r2SCAN predicts that interstitial Be at the threading edge (a-type) dislocation in GaN (gallium(III) nitride) (space group P63mc, no. 186) (Burgers vector 1/3⟨11-20⟩, line along [0001], glide plane (1-100), core structure: 8 ring, one defect per 10.4 Å of line) has a shortest bond length of Be at the dislocation core in the 0 charge state of 1.63 Å, a Löwdin charge on Be at the dislocation core in charge state 0 of 1.57 e, a separation between the most favourable binding site and the centre of the dislocation core in charge state 0 of 3.4 Å and a percentage excess in Voronoi volume, in the pristine core, at its preferred site in charge state 0 of 4.2 %.
r2SCAN predicts that Be on Si's site at the C core of the 90° Shockley partial in SiC (carborundum) (space group F-43m, no. 216) (Burgers vector 1/6⟨112⟩, line along ⟨110⟩, glide plane (111), core structure: glide set, with the double-period reconstruction, one defect per 12.3 Å of line) has a nearest-neighbor distance of Be in bulk, q = -1 of 1.83 Å, a Löwdin partial charge of Be in the bulk for the -1 charge state of 1.49 e and a m_Hirshfeld(Be) in the bulk, q = -1 of 0.05 Bohr magnetons.